Simulation summary

At the PBEsol+DMFT level, the (110) surface of MnFePtNi3 [P4mm] (3.7 Å film) shows a long-time d-shell moment in the paramagnet (maximum over sites) of 3.955 μ_B and a max. instantaneous d moment of 4.037 μ_B.
At the PBEsol+DMFT level, the (100) surface plane of PdFeOTe [P4/nmm, tetragonal] (5.8-Å-thick slab) shows a long-time d-shell moment in the paramagnet (maximum over sites) of 3.462 μ_B and a max. instantaneous d moment of 3.546 μ_B.
According to PBEsol+DMFT, the (110) surface of NaBa2RuO6 [Fm-3m] (5.8 Å film) has a long-time d-shell moment in the paramagnet (maximum over sites) of 0.658 μ_B, a max. instantaneous d moment of 1.763 μ_B and a quasiparticle mass enhancement factor m*/mb of 1.700.
According to PBEsol+DMFT, FePt4Ni7 [P-1, triclinic] has a long-time d-shell moment in the paramagnet (maximum over sites) of 2.714 μ_B and a max. instantaneous d moment of 2.906 μ_B.
At the PBEsol+DMFT level, MnRuNiGa [F-43m, cubic] shows a long-time d-shell moment in the paramagnet (maximum over sites) of 3.392 μ_B and a max. instantaneous d moment of 3.591 μ_B.
At the PBEsol+DMFT level, an Y_V center in VPt3 [Pm-3m, cubic] (1-in-8 replacement) shows a long-time d-shell moment in the paramagnet (maximum over sites) of 1.374 μ_B and a max. instantaneous d moment of 2.226 μ_B.
At the PBEsol+DMFT level, KNaRu2O6 [C2/c, monoclinic] (remark: not the ground state) shows a long-time d-shell moment in the paramagnet (maximum over sites) of 0.709 μ_B and a max. instantaneous d moment of 1.578 μ_B.
According to PBEsol+DMFT, WMn2Ga [Fm-3m] has a long-time d-shell moment in the paramagnet (maximum over sites) of 0.528 μ_B and a max. instantaneous d moment of 1.968 μ_B.
At the PBEsol+DMFT level, the (100) surface of LaFeSn3 [I4mm] (7.0 Å film) shows a long-time d-shell moment in the paramagnet (maximum over sites) of 2.109 μ_B and a max. instantaneous d moment of 2.444 μ_B.
At the PBEsol+DMFT level, YFe6Ga6 [Immm, orthorhombic] shows a long-time d-shell moment in the paramagnet (maximum over sites) of 1.447 μ_B and a max. instantaneous d moment of 2.156 μ_B.
According to PBEsol+DMFT, the (100) surface plane of BaCoAuP [P4/nmm, tetragonal] (7.6-Å-thick slab) has a long-time d-shell moment in the paramagnet (maximum over sites) of 0.116 μ_B, a max. instantaneous d moment of 1.373 μ_B and a quasiparticle mass enhancement factor m*/mb of 1.166.
According to PBEsol+DMFT, a V_Rh^{0} center in CrIr2Rh [P4/mmm, tetragonal] (supercell of 32 atoms) has a long-time d-shell moment in the paramagnet (maximum over sites) of 1.457 μ_B and a max. instantaneous d moment of 2.498 μ_B.